Simulation summary

* NiFeSr$_2$O$_6$ [Fm$\bar{3}$m, cubic], neutral missing Fe atom, 40-atom cell: DFT-r2SCAN (remark: doubtful) total spin moment per cell 17.46 μB
* ordered BaZr$_{0.5}$Ti$_{0.5}$O$_3$ [Fm$\bar{3}$m, cubic], Ti-site In, 1 in 4: r2SCAN+rVV10 (remark: doubtful) total spin moment per cell 0.997 μB
* ordered KTa$_{0.75}$Nb$_{0.25}$O$_3$ [Im$\bar{3}$m, cubic], neutral missing O atom (next to 1 Nb and 1 Ta), 40-atom cell: optB86b-vdW total spin moment per cell 0.077 μB, largest on-site spin moment 0.015 μB
* D019 InNi$_3$, In-site Pb, 1 in 6: r2SCAN+rVV10 (remark: doubtful) total spin moment per cell 3.81 μB
* V$_4$MgO$_8$ [Pm, monoclinic], neutral Mg antisite on the vanadium site (site 4 of 4), 26-atom cell: DFT-HSE06 total spin moment per cell 9 μB, largest on-site spin moment 1.426 μB
* VNCl4 [P-1], neutral Cl-on-N antisite, 36-atom cell: vdW-DF2 total spin moment per cell 2 μB, largest on-site spin moment 1.778 μB
* Ti$_2$ZnMnO$_6$ [R3, rhombohedral], Zn-site In, 1 in 4: HSEsol (remark: doubtful: the run may have ended in a false, metastable or unconverged electronic or spin state) total spin moment per cell 19 μB
* TiS$_3$ [P2$_1$/m, monoclinic], Ti-site Cr, 1 in 8: rSCAN total spin moment per cell 2 μB, largest on-site spin moment 2.487 μB
* WIn$_6$O$_{12}$ [R$\bar{3}$, rhombohedral], O-site N (4-fold site), 4.17% N: DFT-PBEsol total spin moment per cell 0.999 μB, largest on-site spin moment 0.484 μB
* NbTaO$_5$ [P2/m, monoclinic], neutral interstitial Nb, 28-atom cell: DFT (LDA) (remark: doubtful) total spin moment per cell 0.053 μB, largest on-site spin moment 0.030 μB
* AlCrIn$_2$O$_6$ [R3, rhombohedral], Al-site Hg, 1 in 4: HISS total spin moment per cell 11 μB, largest on-site spin moment 2.623 μB
* GaS [R$\bar{3}$m, rhombohedral], S-site Cr, 25% Cr: DFT (LDA) (remark: doubtful) total spin moment per cell 0.250 μB, largest on-site spin moment 0.245 μB
* In$_2$CdGeN$_4$ [I$\bar{4}$2m, tetragonal], neutral missing Cd atom, 32-atom cell: DFT-r2SCAN total spin moment per cell 2 μB, largest on-site spin moment 0.374 μB
* MnTlSbI$_6$ [P312, trigonal], neutral missing I atom, 27-atom cell: DFT-PBEsol (remark: doubtful: the moment doesn't fit the electron count, so bands are partly filled on this k-mesh) total spin moment per cell 15 μB, largest on-site spin moment 4.448 μB
* CuSr$_2$O$_2$Cl [R$\bar{3}$m, rhombohedral], neutral missing Cl atom, 24-atom cell: DFT-r2SCAN total spin moment per cell 1 μB, largest on-site spin moment 0.013 μB
* ReCoSr$_2$O$_6$ [P2$_1$/c, monoclinic], O-site F (site 1 of 3), 1 in 24: DFT-PBEsol (remark: not the ground state) total spin moment per cell 7 μB, largest on-site spin moment 2.227 μB
* stannite-type ZnCu$_2$GeS$_4$, Zn-site Mo, 1 in 5: N12 (remark: doubtful: the moment doesn't fit the electron count, so bands are partly filled on this k-mesh) total spin moment per cell 1.275 μB, largest on-site spin moment 0.740 μB
* Sr$_2$H$_3$NO$_6$ [P$\bar{6}$2m, hexagonal], N-site Si, 25% Si: DFT-r2SCAN total spin moment per cell 1 μB, largest on-site spin moment 0.088 μB
* rhombohedral BiAlO3 [R3c], Au substituting for Al, 1 in 8: DFT-r2SCAN total spin moment per cell 2 μB, largest on-site spin moment 0.920 μB
* Ga$_2$CuAsSe$_2$ [I$\bar{4}$m2, tetragonal], Se-site Bi, 1 in 10: DFT-r2SCAN total spin moment per cell 1 μB, largest on-site spin moment 0.183 μB
* InScS$_3$ [Cc, monoclinic], S-site Cl (next to 2 In and 1 Sc), 1 in 18: HSE06+D3(BJ) (remark: doubtful) total spin moment per cell 0.000 μB, largest on-site spin moment 0.000 μB
* CsB3H3 [Fm-3m], neutral H vacancy, 28-atom cell: DFT-PBEsol total spin moment per cell 0.999 μB, largest on-site spin moment 0.352 μB
* CoInF$_6$ [R$\bar{3}$, rhombohedral], neutral missing F atom, 32-atom cell: DFT-HSE06 total spin moment per cell 15 μB, largest on-site spin moment 3.333 μB
* GaSe, Se-site As in a sheet, 1 in 18: PBE0@PBE (remark: doubtful: a single step from semilocal orbitals may not be sound here) total spin moment per cell 1 μB, largest on-site spin moment 0.179 μB
* In5Ga3Te4Se4 [Pm], Br substituting for Te (site 4 of 4), 1 in 8: DFT-r2SCAN (remark: doubtful: the moment doesn't fit the electron count, so bands are partly filled on this k-mesh) total spin moment per cell 0.555 μB, largest on-site spin moment 0.068 μB
* Ge$_3$N$_4$ [I4$_1$/amd, tetragonal], Ge-site Mo (6-fold site), 1 in 12: PBEsol+SOC (remark: doubtful: the moment doesn't fit the electron count, so bands are partly filled on this k-mesh) total spin moment per cell 1.773 μB, largest on-site spin moment 1.337 μB, maximum absolute site-resolved orbital moment m$_{orb}$ 0.057 μB
* FeSr$_2$AsO$_6$ [I4/m, tetragonal], Fe-site Co, 1 in 4: DFT-r2SCAN (remark: not the ground state; doubtful) total spin moment per cell 19 μB, largest on-site spin moment 4.025 μB
* Fe$_2$Cs$_6$O$_5$ [Cm, monoclinic], Fe-site Al (site 1 of 2), 1 in 4: DFT (LDA) total spin moment per cell 3.003 μB, largest on-site spin moment 3.199 μB
* PbMnTeO$_6$ [P312, trigonal], O-site F, 2.78% F: DFT-r2SCAN (remark: not the ground state) total spin moment per cell 19 μB, largest on-site spin moment 3.408 μB
* Ga4Al2N3P3 [P2], neutral Al vacancy (site 2 of 2), 24-atom cell: DFT-PBEsol (remark: doubtful) total spin moment per cell 0.172 μB, largest on-site spin moment 0.024 μB
* GaIn$_2$BAs$_4$ [Pmm2, orthorhombic], As-site S (next to 2 B), 1 in 16: DFT-PBEsol (remark: doubtful: the moment doesn't fit the electron count, so bands are partly filled on this k-mesh) total spin moment per cell 0.630 μB, largest on-site spin moment 0.159 μB
* Ta$_2$BaO$_6$ [P4/mmm, tetragonal], neutral missing O atom (2-fold site), 36-atom cell: DFT-r2SCAN (remark: doubtful: the moment doesn't fit the electron count, so bands are partly filled on this k-mesh) total spin moment per cell 1.412 μB, largest on-site spin moment 0.110 μB